Calculated properties

Q: What does HSE06 give for Au₂Zn₃ (space group No. 43)?
A: The computed Eg is 0.00 eV.

Task: estimate the HSE06 result for the (001) surface of Ti2NbGe6 (space group C222) (20.2 Å film).
Answer: computed Eg 0.00 eV

Q: What does vdW-DF-cx give for Al₅N₃As₂ (space group No. 5)?
A: The computed Eg is 0.98 eV.

Q: What does HSE06 give for V2WSi6 (space group C222)?
A: The computed Eg is 0.00 eV.

Q: What does HSEsol give for HfSe₃ (space group No. 11)?
A: The computed Eg is 0.68 eV.
In experiments on HfSe3 (P21/m), the optical gap is 1.02 eV (ZrSe3 type, diffuse reflectance spectroscopy).

Task: estimate the AM05 result for Co₁₂HfTiSi₈ (space group No. 187).
Answer: computed Eg 0.00 eV

Task: estimate the LDA result for NiAl₂Ru₂ (space group No. 83).
Answer: computed Eg 0.00 eV

Q: What does MVS give for Ti3Ir2NiGaSi2 (space group Amm2)?
A: The computed Eg is 0.00 eV.

Q: What does HSE06 give for SrMgPd₄Sn₂ (space group No. 166)?
A: The computed Eg is 0.00 eV.

Q: What does HSE06 give for a (010) film of Al2BAs3 (about 11 Å thick (on the ordered crystal's own axes), with P for the outermost As)?
A: The computed Eg is 1.29 eV.

Q: What does HSE06 give for a (11-20) film of Mg4Pt2GaGe (about 11 Å thick (on the ordered crystal's own axes), with Hg for the outermost Mg)?
A: The computed Eg is 0.00 eV.

Q: What does PBEsol give for a thin (100)-oriented layer of Pd₈Au₃ (approx. thickness: 8 Å, orientation: {510} (parent cubic basis), substitution: Ni for outermost Pd)?
A: The computed Eg is 0.00 eV.

Task: estimate the WC result for Y2Lu2S3O4 (space group Amm2).
Answer: computed Eg 1.95 eV

Task: estimate the HSE12s result for the In₂AlP₃(010) surface (space group No. 36) (10.5-Å-thick slab).
Answer: computed Eg 1.87 eV

Task: estimate the HSEsol result for MgY₄Zn₂Al (space group No. 166).
Answer: computed Eg 0.00 eV

Q: What does HSE06 give for the Mg₂CdZn₂S₅(100) surface (space group No. 119) (5.9-Å-thick slab)?
A: The computed Eg is 3.38 eV.

Task: estimate the PBEsol result for TaRhNi4 (space group F-43m).
Answer: computed Eg 0.00 eV

Q: What does HSE06 give for the Zr₂Ti₃Si₄(010) surface (space group No. 14) (10.2-Å-thick slab)?
A: The computed Eg is 0.00 eV.

Task: estimate the HISS+SOC result for the NbNi(110) surface (space group No. 123) (5.7-Å-thick slab).
Answer: computed Eg 0.00 eV

Q: What does r²SCAN give for the Ca₂AgIn(110) surface (space group No. 225) (10.5-Å-thick slab)?
A: The computed Eg is 0.00 eV.

Task: estimate the HSE06 result for SrPt₄Sb₆ (space group No. 15) (remark: doubtful: the gap is so narrow that the bands may be crossed or inverted).
Answer: computed Eg 0.13 eV

Q: What does HISS+SOC give for a sheet of Mg2SeI2 (space group P-3m1) (2 layers)?
A: The computed Eg is 3.53 eV.

Task: estimate the PBEsol+DMFT result for MnCo5Ga2 (space group I4/mmm).
Answer: computed Eg 0.00 eV

Task: estimate the HSE06 result for the ScAlGe(001) surface (space group No. 139) (13.7-Å-thick slab).
Answer: computed Eg 0.00 eV